Within r²SCAN+rVV10, orthorhombic AlGaO<sub>3</sub> (Pna2<sub>1</sub>) is found to have an ε<sub>s</sub> of 13. LiScSi2O6 (C2/c) was studied in HSE06, where its ε<sub>s</sub> equals 8. Within r2SCAN, Ti3Sn7O20 (Cmmm) is found to have an ε<sub>s</sub> of 22. Within HSE06, trigonal BaSb<sub>2</sub>O<sub>6</sub> (P-31m) is found to have an ε<sub>s</sub> of 9.